GGA-PBEsol run on Ba₃CuN₂O (P4/mmm) finished: formation energy = -1.03 eV per atom
PET-OMAD-S (machine-learned potential) run on Ba2ZrGeO6 (Fm-3m) finished: shear modulus (Hill average) = 97.84 GPa, Young's modulus (Hill average) = 244.4 GPa, Poisson's ratio (Hill average) = 0.249, longitudinal speed of sound in a polycrystal = 6.571 km/s, transverse speed of sound in a polycrystal = 3.799 km/s, elastic Debye temperature = 532.7 K